| Crystal | Symmetry | System | Theory | Calculated minimum direct band gap [eV] |
|---|---|---|---|---|
| tetragonal LiZn₂GaS₄ | I-42m, No. 121 | at 10 GPa | HSE | 4.211 |
| Sr2SbH | P4/nmm | on the lattice of Ca2SbH | HSE | 1.256 |
| rhombohedral ordered In₀.₇₅Ga₀.₂₅P₀.₇₅Sb₀.₂₅ | R3m, No. 160 | on the lattice of In3GaAs3Sb | HSE | 0.254 |
| MgAg2SiS4 | I-42m | at 4 GPa | RS-DDH+SOC | 3.124 |
| rhombohedral Pb₃Zn₂Se₅ | R3m, No. 160 | +2% biaxial strain in the (0001) plane, other dimensions held | DD-RSH-CAM | 1.432 |
| NiAs-type magnesium sulfide | - | - | TASK | 6.250 |
| trigonal Ga₂BP₃ | P3m1, No. 156 | - | B3LYP | 2.150 |
| GaBP2 | P-4m2 | - | GGA-PBEsol | 0.620 |